First-principles data

1. TaN (P-62m, #189), interstitial helium (He_i) diffusion: PBEsol on rescaled r²SCAN geometries (remark: not checked against measurements) migration barrier for diffusion along [001] (without zero-point energy) 0.14 eV, migration barrier for diffusion along [001] (with zero-point energy from r2SCAN) 0.09 eV
2. Mo2C (Pbcn, #60), interstitial chlorine (Cl_i) diffusion: r²SCAN+rVV10 on rescaled r²SCAN geometries (remark: not checked against measurements; the lowest interstitial has a host atom off its site, which may take a high barrier to reach; in the undisturbed crystal it would dissolve less, bind to vacancies more strongly and perhaps move faster; the small cell strains the saddle, raising its energy; reaching this path from the most stable site may cost more) migration barrier for diffusion along [001] (without zero-point energy) 0.64 eV, migration barrier for diffusion along [001] (with zero-point energy from r2SCAN) 0.63 eV
3. RuO2 (P42/mnm, #136), interstitial boron (B_i) diffusion: r²SCAN+rVV10 on rescaled r²SCAN geometries (remark: not checked against measurements; run without spin, though r2SCAN would give the crystal moments) migration barrier for diffusion along [001] (without zero-point energy) 1.37 eV, migration barrier for diffusion along [001] (with zero-point energy from r2SCAN) 1.33 eV
4. IrO2 (P42/mnm, #136), interstitial chlorine (Cl_i) diffusion, host O pushed off its site and replaced by Cl in the relaxed initial state: PBEsol on rescaled r²SCAN geometries (remark: not checked against measurements; an unconverged hop may be higher; a lower path may have been missed; reaching this path from the most stable site may cost more) migration barrier for diffusion along [001] (without zero-point energy) 0.13 eV, migration barrier for diffusion along [001] (with zero-point energy from r2SCAN) 0.11 eV